Crystal & Space group & Functional & Result \\
\hline
RhGa4Al & I4/mcm & r²SCAN & bare Drude plasma energy 4.16 eV; lowest unscreened intraband plasma energy over electric-field directions 3.58 eV; lowest plasmon frequency 15.00 eV; solar absorptivity of the opaque material 41 %; visible light transmission (VLT) through a 10 nm film 13 %; hyperbolic bandwidth 0.00 eV \\
La2Sc4Si3O2 & I4/mmm & r²SCAN & bare Drude plasma energy 1.95 eV; lowest unscreened intraband plasma energy over electric-field directions 1.38 eV; lowest plasmon frequency 14.08 eV; solar absorptivity of the opaque material 57 %; visible light transmission (VLT) through a 10 nm film 33 %; hyperbolic bandwidth 0.00 eV \\
BaCaAu2In2 & P-3m1 & r²SCAN & bare Drude plasma energy 3.90 eV; lowest unscreened intraband plasma energy over electric-field directions 2.01 eV; lowest plasmon frequency 7.87 eV; −ε_1/ε_2 at 633 nm 0.24; solar absorptivity of the opaque material 43 %; visible light transmission (VLT) through a 10 nm film 32 % \\
Zr2Ni2Zn & P4/mbm & r²SCAN & bare Drude plasma energy 3.82 eV; lowest unscreened intraband plasma energy over electric-field directions 3.37 eV; lowest plasmon frequency 15.14 eV; solar absorptivity of the opaque material 40 %; visible light transmission (VLT) through a 10 nm film 22 %; hyperbolic bandwidth 0.00 eV \\
HfTi3C4 & Pm-3m & r²SCAN & bare Drude plasma energy 3.43 eV; lowest plasmon frequency 11.37 eV; solar absorptivity of the opaque material 49 %; visible light transmission (VLT) through a 10 nm film 26 %; average interband contribution to Im(ε) in the 800–2500 nm range 27 \\
HfNb8 & C2/m & r²SCAN & bare Drude plasma energy 5.71 eV; lowest unscreened intraband plasma energy over electric-field directions 4.87 eV; lowest plasmon frequency 10.31 eV; −ε_1/ε_2 at 633 nm 0.31; solar absorptivity of the opaque material 31 %; visible light transmission (VLT) through a 10 nm film 25 % \\
Ni21InB20 & Pm-3m & r²SCAN & bare Drude plasma energy 2.52 eV; lowest plasmon frequency 11.74 eV; −ε_1/ε_2 at 633 nm 0.02; solar absorptivity of the opaque material 48 %; visible light transmission (VLT) through a 10 nm film 34 %; average interband contribution to Im(ε) in the 800–2500 nm range 29 \\
TmCu2In & Fm-3m & r²SCAN & bare Drude plasma energy 5.22 eV; lowest plasmon frequency 13.61 eV; solar absorptivity of the opaque material 43 %; visible light transmission (VLT) through a 10 nm film 26 %; average interband contribution to Im(ε) in the 800–2500 nm range 20 \\
BaZn6Ge2 & P4/mmm & r²SCAN & bare Drude plasma energy 4.96 eV; lowest plasmon frequency 12.37 eV; solar absorptivity of the opaque material 38 %; visible light transmission (VLT) through a 10 nm film 14 %; hyperbolic bandwidth 0.00 eV; average interband contribution to Im(ε) in the 800–2500 nm range 34 \\
NpNiSi3 & I4mm & r²SCAN & bare Drude plasma energy 3.99 eV; lowest unscreened intraband plasma energy over electric-field directions 2.52 eV; lowest plasmon frequency 17.16 eV; solar absorptivity of the opaque material 44 %; visible light transmission (VLT) through a 10 nm film 19 %; hyperbolic bandwidth 0.00 eV \\
AcNi3Cu2 & P6/mmm & r²SCAN & bare Drude plasma energy 3.68 eV; lowest unscreened intraband plasma energy over electric-field directions 3.24 eV; lowest plasmon frequency 9.21 eV; −ε_1/ε_2 at 633 nm 0.07; solar absorptivity of the opaque material 41 %; visible light transmission (VLT) through a 10 nm film 21 % \\
calcium-intercalated graphite (CaC6) & - & r²SCAN & bare Drude plasma energy 6.05 eV; lowest unscreened intraband plasma energy over electric-field directions 3.38 eV; lowest plasmon frequency 3.81 eV; width Δ(ħω) of the transparency band above the plasmon 0.00 eV; −ε_1/ε_2 at 633 nm 3.3; solar absorptivity of the opaque material 29 % \\
LaNiCu & C2/m & r²SCAN & bare Drude plasma energy 3.59 eV; lowest unscreened intraband plasma energy over electric-field directions 3.22 eV; lowest plasmon frequency 11.20 eV; −ε_1/ε_2 at 633 nm 0.05; solar absorptivity of the opaque material 41 %; visible light transmission (VLT) through a 10 nm film 23 % \\
Sr2YHfAs4 & P2/m & r2SCAN+rVV10 & bare Drude plasma energy 2.78 eV; lowest unscreened intraband plasma energy over electric-field directions 2.19 eV; lowest plasmon frequency 15.35 eV; solar absorptivity of the opaque material 62 %; visible light transmission (VLT) through a 10 nm film 44 %; hyperbolic bandwidth 0.00 eV \\
Au4Zn3Al & I4/mmm & r²SCAN & bare Drude plasma energy 8.76 eV; lowest unscreened intraband plasma energy over electric-field directions 8.55 eV; −ε_1/ε_2 at 633 nm 0.71; solar absorptivity of the opaque material 21 %; visible light transmission (VLT) through a 10 nm film 19 %; hyperbolic bandwidth 0.00 eV \\
W3Rh2Ir3 & Immm & r²SCAN & bare Drude plasma energy 5.30 eV; lowest unscreened intraband plasma energy over electric-field directions 4.10 eV; solar absorptivity of the opaque material 34 %; visible light transmission (VLT) through a 10 nm film 10 %; hyperbolic bandwidth 0.00 eV; average interband contribution to Im(ε) in the 800–2500 nm range 58 \\
LaZr3N4 & P6_3/mmc & r²SCAN & bare Drude plasma energy 5.06 eV; lowest unscreened intraband plasma energy over electric-field directions 4.83 eV; lowest plasmon frequency 2.68 eV; width Δ(ħω) of the transparency band above the plasmon 0.00 eV; −ε_1/ε_2 at 633 nm 3.0; solar absorptivity of the opaque material 30 % \\
ScZrAsP & P4/mmm & r²SCAN & bare Drude plasma energy 5.19 eV; lowest plasmon frequency 18.14 eV; solar absorptivity of the opaque material 53 %; visible light transmission (VLT) through a 10 nm film 40 %; hyperbolic bandwidth 0.00 eV; average interband contribution to Im(ε) in the 800–2500 nm range 7.3 \\
Ti2MoIn & P4/mmm & r²SCAN & bare Drude plasma energy 3.72 eV; lowest unscreened intraband plasma energy over electric-field directions 3.48 eV; lowest plasmon frequency 14.38 eV; solar absorptivity of the opaque material 46 %; visible light transmission (VLT) through a 10 nm film 16 %; hyperbolic bandwidth 0.00 eV \\
Ag2ZnGa & Fm-3m & r²SCAN & bare Drude plasma energy 7.93 eV; lowest plasmon frequency 11.45 eV; −ε_1/ε_2 at 633 nm 0.70; solar absorptivity of the opaque material 24 %; visible light transmission (VLT) through a 10 nm film 15 %; average interband contribution to Im(ε) in the 800–2500 nm range 24 \\
Ti4Nb4Ru & Fmmm & r²SCAN & bare Drude plasma energy 3.46 eV; lowest unscreened intraband plasma energy over electric-field directions 3.30 eV; lowest plasmon frequency 10.24 eV; −ε_1/ε_2 at 633 nm 0.13; solar absorptivity of the opaque material 35 %; visible light transmission (VLT) through a 10 nm film 19 % \\
SrYPd4In2 & P-6m2 & r²SCAN & bare Drude plasma energy 5.22 eV; lowest unscreened intraband plasma energy over electric-field directions 3.36 eV; lowest plasmon frequency 10.03 eV; −ε_1/ε_2 at 633 nm 0.51; solar absorptivity of the opaque material 35 %; visible light transmission (VLT) through a 10 nm film 45 % \\
CaMgGa2 & P4/mmm & r²SCAN & bare Drude plasma energy 6.78 eV; lowest unscreened intraband plasma energy over electric-field directions 4.69 eV; lowest plasmon frequency 12.61 eV; −ε_1/ε_2 at 633 nm 1.5; solar absorptivity of the opaque material 25 %; visible light transmission (VLT) through a 10 nm film 35 % \\
SrNiRhCu & R3m & r²SCAN & bare Drude plasma energy 3.10 eV; lowest unscreened intraband plasma energy over electric-field directions 2.12 eV; lowest plasmon frequency 7.11 eV; −ε_1/ε_2 at 633 nm 0.18; solar absorptivity of the opaque material 46 %; visible light transmission (VLT) through a 10 nm film 28 % \\